DFT results

Calculations on orthorhombic LaInO3 (Pnma) with r²SCAN+rVV10 yield a crystal cohesive energy of 5.95 eV per atom.

Calculations on V4O7 (P-1) with r²SCAN yield a crystal cohesive energy of 6.18 eV per atom. Measurements on it find a cohesive energy of 6.0567 eV per atom (triclinic, 0 K).

Calculations on rhombohedral BiI₃ (R-3) with r²SCAN yield a crystal cohesive energy of 2.04 eV per atom. In the lab, BiI3 (R-3) shows a cohesive energy of 1.62 eV per atom (heats of formation).

Calculations on CuAs2O4 (P42/mbc) with r²SCAN yield a crystal cohesive energy of 4.10 eV per atom.